Computed values

We ran PBEsol+DMFT on Hg1 Mn3 S3 Te1 (Pmm2) (remark: not the ground state) and found that its maximum dynamically screened moment of a d shell in the paramagnetic state is 4.800 Bohr magnetons and its maximum equal-time d-shell moment is 4.821 Bohr magnetons.
We ran HSE06+BSE on Al1 Ba2 O6 Ta1 (Fm3̄m) and found that its ground-state direct-exciton binding energy is 0.963 eV and its RI at 589 nm (incl. excitons) is 2.137.
We ran PET-MAD-S 1.6 (machine-learned potential) on CsLiZnF6 (P312) and found that its minimum optical phonon frequency ω_min at the Γ point (imaginary modes negative) is 60.08 cm^-1.
When Mg1 Pb1 Y1 Zn2 (I4̄m2) is calculated with r2SCAN+SOC, the ΔHf is -0.30 eV atom⁻¹.